DFT results

When the (10-10) surface plane of InGaO3 II (8.6 Å film) is calculated with DFT-PBE, the electron affinity is 4.83 eV.

We ran DFT-PBEsol on the (110) surface plane of mercury telluride [No. 216] (13.8 Å film) and found that its electron affinity is 4.56 eV. In experiments on HgTe (F-43m), the electron affinity is 5.5 eV.